Calculated properties

LAK predicts that PtNi$_3$Ge$_2$Si$_2$ (Amm2, orthorhombic) (remark: doubtful: it includes the strain energy of another functional's geometry) has a ΔE$_f$ of -0.2 eV atom⁻¹.
DFT-LDA predicts that PbCdSTe (R3m, rhombohedral) has a ΔE$_f$ of -0.4 eV atom⁻¹.
HSE06 hybrid DFT gives NiPtCu$_8$ (P2/m, monoclinic) a ΔE$_f$ of 0.0 eV atom⁻¹.
BLYP predicts that TiAsH (F-43m) has a ΔE$_f$ of -0.1 eV atom⁻¹.
optPBE-vdW predicts that MgScRh (I4mm, tetragonal) has a ΔE$_f$ of -0.6 eV atom⁻¹.
AM05 predicts that CaZnGa2 (R-3m) has a ΔE$_f$ of -0.3 eV atom⁻¹.
optB88-vdW predicts that Cs4TeSeS4 (Cm) has a ΔE$_f$ of -1.0 eV atom⁻¹.
DFT (PBEsol) predicts that Cd$_4$Hg$_2$S$_4$TeSe (P1, triclinic) (remark: doubtful: it relaxed to a cell whose proportions differ from the given one's by over 8%) has a ΔE$_f$ of -0.4 eV atom⁻¹.
r2SCAN+rVV10 predicts that SnPtS$_4$ (Imma, orthorhombic) has a ΔE$_f$ of -0.6 eV atom⁻¹.
SevenNet-l3i5 (machine-learned potential) predicts that BiTlF6 (R-3) has a ΔE$_f$ of -2.2 eV atom⁻¹.
PET-MAD-S 1.6 (machine-learned potential) predicts that Au$_2$CuSb$_2$Sn (R3m, rhombohedral) has a ΔE$_f$ of 0.1 eV atom⁻¹.
PET-MAD-S 1.6 (machine-learned potential) predicts that Ta$_2$CAs (R3m, rhombohedral) has a ΔE$_f$ of -0.7 eV atom⁻¹.
DFT (PBEsol) gives K$_2$Na$_2$Cu$_4$TeSe$_3$ (Cm, monoclinic) a ΔE$_f$ of -0.6 eV atom⁻¹.
HSE06 hybrid DFT gives rhombohedral LiLaSe2 (R-3m) a ΔE$_f$ of -1.9 eV atom⁻¹.
vdW-DF2 gives LaIrGa$_5$ (P4/mmm, tetragonal) a ΔE$_f$ of -0.5 eV atom⁻¹.
r2SCAN meta-GGA gives BaAlGaTe4 (P-42m) a ΔE$_f$ of -1.0 eV atom⁻¹.